Computed values

Be3SiPS2Cl3 in Pna21; r2SCAN+rVV10; theoretical lowest direct bandgap 3.32 eV
V2O in P21/c; r2SCAN meta-GGA; average volume per atom 10.6 Å^3/atom
Ba2HfO4 in I4/mmm; RPA on RPBE's orbitals, for r2SCAN+rVV10's lowest face; E_surf (RPA) 0.64 J/m2
Ag2HgSiSe3S in Cm; r2SCAN+rVV10; average volume per atom 24.2 Å^3/atom
NaHoSnGeTe4 in P2/m; r2SCAN+rVV10; average volume per atom 30.5 Å^3/atom
LuRh2Cd2 in I4/mmm; r2SCAN meta-GGA; incompressibility 112 GPa
HoGaO3 in Ia-3; r2SCAN meta-GGA; incompressibility 169 GPa
Ti2MoSi in F-43m; r2SCAN meta-GGA; heat of formation -0.31 eV atom⁻¹
ZrAs in R3m; DFT (PBEsol); magnetic moment 0.00 Bohr magnetons per atom
Mg14InPb in P4/mmm, (100) surface; RPBE; ΔE_Cl (RPBE) -1.99 eV; RPBE-calculated adsorption energy E_ads for OH -1.56 eV; Cl adsorption energy minus OH adsorption energy (RPBE) -0.43 eV
Na5Au3Hf4O12 in Cmcm; r2SCAN meta-GGA; heat of formation -2.48 eV atom⁻¹
HfNi4Zn in F-43m, (100) surface, no spin; r2SCAN meta-GGA; work function φ 4.69 eV